Calculated properties

According to r2SCAN, Tb2ScGe2 in P4/mbm (remark: 4f moments left out) has a net magnetic moment of 0.11 μB per atom.
At the r²SCAN+U level, CaMn₂GeN₄ in I4̄2m, No. 121 shows a formation energy of -0.51 eV per atom.